Computed values

| Formula | Space group | Functional | ΔHf [eV/atom] | experimental value |
|---|---|---|---|---|
| tarbuttite (Zn2PO5H) | - | r2SCAN | -1.92 | - |
| Cu4NaKS4 | P2/m | rev-vdW-DF2 | -0.54 | - |
| Na2PdC4N4 | I41/a | HSE06 | -0.06 | - |
| ZnBa2TeO6 | Fm-3m | HSE06 | -2.03 | - |
| rock-salt ThP | - | r²SCAN+rVV10 | -1.74 | formation enthalpy -83.2 kcal/mol (single crystal, 298 K) |
| InSiHSe4 | P2 | PBEsol | -0.26 | - |
| ScI2 | P-3m1 | r²SCAN+rVV10 | -1.28 | - |
| ZnRuLu2 | P4/mmm | r2SCAN | -0.49 | - |